DFT results

HfO(NO3)2 (hafnium oxynitrate) (P2_1) by r2SCAN+rVV10 → formation energy per atom -1.29 eV atom⁻¹
W4Fe2Ge (P4/nmm) by r²SCAN → formation energy per atom 0.03 eV atom⁻¹